Calculated properties

GaCl2I (C2/m), at 1.5 GPa | optPBE-vdW | mean atomic volume: 31 Å3/atom